formula, symmetry, functional, result
RhZn3, "I4/mmm, no. 139", r²SCAN, mean Bader charge (Rh) -0.74 e; mean Bader charge (Zn) 0.25 e
Ba2RuF8, "C2/m, no. 12", r²SCAN, mean Bader charge (Ba) 1.75 e; mean Bader charge (Ru) 2.22 e; mean Bader charge (F) -0.71 e
La2Cu4GaAl, "P-3m1, no. 164", r²SCAN, mean Bader charge (La) 1.40 e; mean Bader charge (Cu) -0.87 e; mean Bader charge (Ga) -0.35 e; mean Bader charge (Al) 1.04 e
La2RhSi, "P2_1/m, no. 11", r²SCAN, mean Bader charge (La) 1.23 e; mean Bader charge (Rh) -1.42 e; mean Bader charge (Si) -1.03 e
Ba2Pd6AuSb, "C2/m, no. 12", r²SCAN, mean Bader charge (Ba) 1.35 e; mean Bader charge (Pd) -0.40 e; mean Bader charge (Au) -0.56 e; mean Bader charge (Sb) 0.27 e
Fr2NaVF6, "C2/m, no. 12", r2SCAN+U, mean Bader charge (Fr) 0.94 e; mean Bader charge (Na) 0.91 e; mean Bader charge (V) 2.10 e; mean Bader charge (F) -0.81 e
manganese metal, "Im-3m, no. 229", r²SCAN, mean Bader charge (Mn) 0.00 e
C10H18P2Sn, "C2/c, no. 15", r2SCAN+rVV10, mean Bader charge (Sn) 0.72 e; mean Bader charge (C) -0.28 e; mean Bader charge (P) 1.02 e; mean Bader charge (H) 0.00 e